{"compound": "gaseous WEtCl5⁻", "system": "doublet, anion of: pentachloro(ethyl)tungsten", "method": "ωB97X-D3(BJ)", "energy of zero-point vibrations [eV]": 1.932}
{"compound": "Mo (110), bare", "system": "reaction [C6H5N]H* + TaCl5 → [C6H5N]TaCl4* + HCl at a full inhibitor layer of aniline (bound by aniline → C6H6N* + ½ H2; 2.6 per nm²), surface cell area 1.54 nm², p = 10 Pa", "method": "transition-state theory on r2SCAN+rVV10", "remark": "not checked against measurements; with estimated vibrations", "k_B T² d ln k/dT for the reaction from the adsorbed state at 400 °C [eV]": 1.26, "log10(A / s⁻¹) for the reaction from the adsorbed state at 400 °C": 13.2, "decadic logarithm of the rate coefficient in s⁻¹ for reaction out of the adsorbed state at 400 °C": 3.8, "log10(k_−1/s⁻¹) for the reverse step at 400 °C": 8.5, "Arrhenius activation energy for desorption of the gaseous product at 400 °C [eV]": 0.39, "log10 of the product desorption prefactor in s⁻¹ (400 °C)": 15.2}
{"compound": "2H-MoTe2", "system": "interstitial Si (Si_i), each chemical potential set to the energy per atom of the pure element", "method": "r2SCAN+rVV10 with HSE06 band edges", "remark": "a lower state may be missing; not checked against measurements", "formation energy with the Fermi level at midgap [eV]": 1.14, "preferred defect charge q with the electron chemical potential at mid-gap [e]": 0.00}
{"compound": "(33-61)[1-100] symmetric tilt grain boundary of hcp Ru", "method": "LAK + Landauer transport", "remark": "the same calculation in r2SCAN missed its lab check", "area-normalized resistance [fΩ m²]": 0.342, "average reflection probability R [%]": 33.9, "conductance per area from the Landauer formula [×10¹⁵ S/m²]": 0.9896}
{"compound": "cubic Cu", "space_group": "Fm-3m, no. 225", "system": "Pb replacing Cu at the coherent twin interface with (111) twin plane", "method": "r2SCAN meta-GGA", "remark": "not checked against measurements", "ΔE_seg (site adjacent to the fault plane, nearest position, negative = segregation favored) [eV]": -0.059}
{"compound": "[Cr(NO3)(H2O)5]2+ in water", "system": "octahedral, quartet, ligand bound by 1 O; ligand, in any protonation state: nitrate", "method": "B3LYP-D4/C-PCM with no outer waters", "Cr-O(ligand) coordination bond length [angstrom]": 1.971, "length of the shortest Cr–OH₂ bond [angstrom]": 1.984, "maximum Cr–O(water) bond length [angstrom]": 2.005}
{"compound": "the reaction CH2CHCHC* → CHCHCHC* + H* on Rh(111)", "method": "optB88-vdW//rev-vdW-DF2", "remark": "the same calculation in rev-vdW-DF2 missed its lab check", "forward activation barrier from the adsorbed reactant [eV]": 0.73}
{"compound": "a (100) superlattice of rutile TiO2 and ZrO2", "system": "3 and 1 cation planes in turn, stress-free, space group P2, the ideal rutile cell's axes, single domain at 0 K and fixed strain", "method": "DFT-LDA", "remark": "the same calculation in r2SCAN+rVV10 missed its lab check; the cell is polar, so this may be a frozen ferroelectric's response; undoped rutile TiO2 comes out much too soft", "average static permittivity ⟨ε_s⟩": 103, "static k value (out of plane)": 77.2, "static dielectric tensor component ε_aa": 77.2, "static permittivity ε_b": 88.5, "c-axis static dielectric constant": 143}
{"compound": "wurtzite AlN co-doped with Zn (8.33% of cation sites) and Si (8.33% of cation sites)", "system": "fully relaxed, single Al40Zn4Si4N48 SQS", "method": "DFT-LDA", "remark": "the same calculation in r2SCAN+rVV10 missed its lab check", "electromechanical coupling factor kt² [%]": 6.8}
{"compound": "ionizing electron–Mo(NH2)3 collision in the gas phase that yields the Mo(NH2)2 cation, a neutral NH2 fragment and 2 free electrons", "method": "r2SCAN-D4//ωB97X-D3(BJ)", "remark": "not checked against measurements", "0 K thermochemical limit for the reaction [eV]": 10.24}
{"compound": "gas-phase reaction Al(dmap)I2 → Al(dmap)I + I", "system": "dmap: 1-dimethylamino-2-propoxide", "method": "ωB97M(2)//PBE0-D3(BJ)", "remark": "not checked against measurements", "reaction enthalpy at 298 K [kJ mol⁻¹]": 370.0}
{"compound": "a-InZnO (In:Zn = 2:1)", "system": "O atom (bonded to 3 In and 1 Zn; 2.97 Å from the defect) at an O vacancy (charge +2; the missing O was bonded to 3 In; nearest metals In at 2.2 Å, In at 2.4 Å, In at 2.6 Å, In at 3.2 Å and Zn at 3.3 Å)", "method": "LAK on r2SCAN geometries", "remark": "such values missed their lab check; a learned potential made the glass", "¹⁷O quadrupolar coupling constant C_Q [MHz]": -2.18}
{"compound": "Ge-Ge scission by HF2⁻(aq) (Ge model cluster: GeHF2-GeH3)", "system": "associative pathway, 3 additional explicit waters, etchant concentration 1 mol/L", "method": "ωB97M-V/C-PCM//B3LYP-D4", "remark": "this method missed its lab check", "free energy of the pre-reaction complex with respect to the isolated reactants at 25 °C [kJ mol⁻¹]": 15.2, "Gibbs free energy of the first intermediate (adduct) relative to the separated reactants at 25 °C [kJ mol⁻¹]": 7.9, "Gibbs free energy change from the separated reactants to the second intermediate, an adduct, at 25 °C [kJ mol⁻¹]": 59.7, "Gibbs energy of the third transition state relative to the separated reactants (Ge-Ge breaks, 25 °C) [kJ/mol]": 128.3, "relative Gibbs energy of IM3 at 25 °C (bond broken, new group bound to the center, separated reactants = 0) [kJ mol⁻¹]": 100.0, "free energy of TS4 (2 hydrogen transfers) relative to the isolated reactants at 25 °C [kJ mol⁻¹]": 111.9}
{"compound": "gaseous SnCl2(OtBu)", "system": "name: (tert-butoxo)dichlorotin", "method": "r2SCAN-D4//ωB97X-D3(BJ)", "remark": "not checked against measurements; the ion is at best metastable", "adiabatic ionization potential [eV]": 8.04}
{"compound": "melt-quenched amorphous InGaZnO4 (quench rate 3 K/ps)", "system": "In atom (bonded to 6 O at 2.10 to 2.25 Å), pristine structure from quench run 3", "method": "LAK on r2SCAN geometries", "remark": "such values missed their lab check, which had only other elements; a learned potential made the glass", "¹¹⁵In NQCC (C_Q) [MHz]": -198}
{"compound": "the reaction OH* → H* + O* on W(110)", "method": "rev-vdW-DF2", "remark": "this method missed its lab check", "forward activation barrier from the adsorbed reactant [eV]": 0.54}